DFT results

Crystal	System	Theory	Remark	Result
In replacing P near the interface between pseudomorphic In0.5Ga0.5As and the InP(001) substrate	in InP, 2.1 Å from interface 1, bonded to 4 In atoms	HISS	one site in one model; one charge is only metastable; the same calculation in HSE06 missed its lab check	+2/+1 trap level above the In0.5Ga0.5As valence band edge -0.08 eV; -1/-2 trap level above the In0.5Ga0.5As valence band edge 1.04 eV
aqueous cleavage of the Ge-Ge bond of GeH3-GeH3 (a cluster model of germanium) by NH2O⁻	explicit solvation by 3 extra waters, 1 molar etchant, direct channel, not via an adduct	ωB97M-V/C-PCM//B3LYP-D4	this method missed its lab check; the change with temperature is unreliable; ωB97M-V's barriers for Ge and SiGe are far above those from measured etch rates	common logarithm of the transition-state theory (TST) rate per bond per second in 1 molar etchant at 80 °C -3.1
SiH3Cl* → SiH3* + Cl* on Co/Si-terminated CoSi(100) with 1.9 (EtCp) per nm² already adsorbed	1.56 nm² of surface per periodic cell	RPBE//rev-vdW-DF2	-	Ea of the reverse step, with the products adsorbed apart as the reference 0.72 eV; Ea,app (from the gas-phase reactant) -0.11 eV
clean GaAs(110) surface	Hf atom (bonded to 4 N, and to As of the surface) of intact adsorbed Hf(NMe2)4, adsorbed at an areal density of 0.74/nm²	PBEsol ΔSCF on r²SCAN+rVV10 geometries	not checked against measurements; less sure for a transition metal in a compound	XPS chemical shift of Hf 4f7/2 with respect to Hf bonded to 4 N in TDMAHf vapor 0.67 eV